First-principles data

Within PBEsol Born-Oppenheimer dynamics, the Tl primary knock-on atom in InAs strained by −2% is found to have a displacement threshold of 6.88 eV. Within VASP (LDA), the Tl primary knock-on atom in GaAs strained by +1.5% is found to have a displacement threshold of 11.0 eV, a threshold electron beam energy for displacement damage of 633 keV, a vacancy–interstitial pair formation energy of 4.97 eV and a pair relaxation volume ΔV_rel of -0.595 Å³. knock-on displacement of silicon in silicon at a strain of −1% was studied in PBEsol Born-Oppenheimer dynamics, where its displacement threshold equals 8.58 eV. the Tl primary knock-on atom in InSb strained by −1% was studied in VASP (LDA), where its displacement threshold equals 6.62 eV, its threshold electron beam energy for displacement damage equals 433 keV, its vacancy–interstitial pair formation energy equals 2.18 eV and its barrier for return to the original site equals 0.736 eV.